Compound  Symmetry  System  Theory  Remark  ΔE_sub [eV]
In2GaP2As  P3m1, trigonal  Cd on the In site (Cd_In) (site 4 of 4), 1 in every 12 substituted  PBEsol  doubtful  0.85
Ga3AlAs4  I222, orthorhombic  Sn on the Al site (Sn_Al), +0.5% biaxial strain in the (100) plane, 1/4 doping  PBEsol  -  1.42
TiSnS4  P2/m  Nb substituting for Ti, 1 in 4  PBE+D3(BJ)  -  0.70
Hf2TaWC3  R3m  Sc substituting for Ta, 1 in 4  PET-OMat-S (machine-learned potential)  -  0.16
TiPtSe2Te2  P-3m1, trigonal  Rh on the Pt site (Rh_Pt), 1 in every 4 substituted  MACE-MPA-0 (machine-learned potential)  doubtful: it includes the strain energy of another functional's geometry  -0.22
Ga6PAs5  P3m1, trigonal  Si on the Ga site (Si_Ga) (site 4 of 6), 1 in every 18 substituted  PBEsol  doubtful  1.25
PbRe2O6  R-3m, rhombohedral  In on the Re site (In_Re), 1 in every 6 substituted  PBE  doubtful  0.00
CdZnSe2  R3m, rhombohedral  In on the Cd site (In_Cd), 1 in every 7 substituted  PBEsol  doubtful: it includes the strain energy of another functional's geometry  0.93
SnGeO4  P-42_1m, tetragonal  Al on the Sn site (Al_Sn), 1 in every 4 substituted  vdW-DF2  doubtful: it includes the strain energy of another functional's geometry  -3.44
In2AlAs2Sb  P3m1  Te substituting for Sb, under -1.6% of biaxial strain in the (0001) plane (on the ordered crystal's own axes), 1 in 4  LDA  doubtful: it includes the strain energy of another functional's geometry  0.03
Ga5BP6  P3m1, trigonal  S on the P site (S_P) (site 3 of 6), 1 in every 18 substituted  r²SCAN  -  0.65
Al3BiAsSb  P3m1, trigonal  Zn on the Al site (Zn_Al) (next to 1 As and 3 Sb), 1 in every 12 substituted  LDA  -  0.63
Ti5C2N3  C2/m  P substituting for C, 1 in 6  r²SCAN  -  2.09
ScInZr2N4  R3m, rhombohedral  Al on the In site (Al_In), 1 in every 4 substituted  PBEsol  -  -2.32
HfZrGe2O8  I-4  P substituting for O (site 1 of 2), 1 in 16  revTPSS  doubtful: it includes the strain energy of another functional's geometry  7.14
InAlAsSb  P3m1, trigonal  Ge on the In site (Ge_In), 1 in every 9 substituted  SevenNet-l3i5 (machine-learned potential)  -  0.81